Computed values

| compound | system | theory | remark | ΔΔE_ads vs. clean surface (positive = weaker binding) [eV] |
|---|---|---|---|---|
| CH3CH2OH on CH2CHCH2-precovered Ru(0001) (2.9 CH2CHCH2/nm²) | slab area 1.02 × 10⁻¹⁴ cm² per cell | rev-vdW-DF2 | this method missed its lab check on clean surfaces; it binds differently on the clean surface | 0.22 |